{"formula": "Ba4CoCuO6", "sg": "C2/m", "xc": "PET-OMat-S (machine-learned potential)", "remark": "doubtful: the cell and its end members may not have kept one structure", "alloy formation enthalpy from the Immm parent compounds Ba2CuO3 and Ba2CoO3 [meV per atom]": -20.17}